delta′-Al3Li was studied in r²SCAN, where its mean atomic volume equals 16.0 Å³ per atom. the tantalum niobium nitride TaNb5N6 (space group P-6) was studied in GGA-PBEsol, where its mean atomic volume equals 11.2 Å³ per atom. the magnesium zinc hafnium oxide MgZnHf2O6 (space group R3) was studied in SevenNet-l3i5 (machine-learned potential), where its mean atomic volume equals 11.8 Å³ per atom. Within PBE+D3(BJ), ordered GaTe0.5Se0.5 (space group P3m1) is found to have a mean atomic volume of 27.1 Å³ per atom.